With r2SCAN, we obtain for a neutral vanadium vacancy (Vac_V) (14-fold site) in CrV4 (R-3m) (35-atom cell) (remark: doubtful: the result may have an error that comes from the set-up or the analysis) an average outward relaxation of the first-neighbor shell around the defect of -0.038 Å.
With r2SCAN, we obtain for a neutral Mo vacancy (V_Mo) (site 1 of 3) in Mo5WTa4 (P4/mmm) (40-atom cell) an average outward relaxation of the first-neighbor shell around the defect of -0.019 Å and a maximum displacement of a host atom from its unrelaxed position of 0.025 Å.
Calculations on a neutral Sn vacancy (V_Sn) in BiSnCoLa4 (P2_1/m) (28-atom cell) with r2SCAN yield an average outward relaxation of the first-neighbor shell around the defect of 0.124 Å and a maximum displacement of a host atom from its unrelaxed position of 0.215 Å.
With r2SCAN, we obtain for a neutral La antisite on the Hf site (La_Hf) in HfLa2O5 (Cmcm) (48-atom cell) an average outward relaxation of the first-neighbor shell around the defect of 0.242 Å and a maximum displacement of a host atom from its unrelaxed position of 0.295 Å.
Calculations on a neutral Ga vacancy (V_Ga) (4-fold site) in Ga2NiPtSr (P4/nmm) (30-atom cell) with r2SCAN yield an average outward relaxation of the first-neighbor shell around the defect of 0.073 Å and a maximum displacement of a host atom from its unrelaxed position of 0.084 Å.
Calculations on a neutral Te vacancy (V_Te) (site 1 of 4) in Pt3TiTe8 (P-3m1) (36-atom cell) with r2SCAN+D3(BJ) yield an average outward relaxation of the first-neighbor shell around the defect of 0.050 Å and a maximum displacement of a host atom from its unrelaxed position of 0.117 Å.
Calculations on a neutral O vacancy (V_O) in TlRuTeO6 (P312) (27-atom cell) with PBEsol yield an average outward relaxation of the first-neighbor shell around the defect of -0.057 Å and a maximum displacement of a host atom from its unrelaxed position of 0.236 Å.
With r2SCAN, we obtain for a neutral Mg antisite on the Ir site (Mg_Ir) in Ir4Mg8Sr (I4/mmm) (52-atom cell) an average outward relaxation of the first-neighbor shell around the defect of 0.088 Å and a maximum displacement of a host atom from its unrelaxed position of 0.167 Å.